DFT results

When La2TiAu4O2 (Cmcm) is calculated with r²SCAN, the V/N is 19.2 Å³ per atom. When Bi2SiSe5 (P21/c) is calculated with r²SCAN+rVV10, the V/N is 29.4 Å³ per atom. We ran PBEsol on Nb3Fe2Co4Al3 (P-3m1) and found that its V/N is 12.7 Å³ per atom. We ran r²SCAN on Sr2Y2CP2 (I4/mmm, tetragonal) and found that its V/N is 25.0 Å³ per atom.